CuBC4N4 in P-43m was studied in DFT (r2SCAN), where its cell volume per atom equals 16 Å3/atom.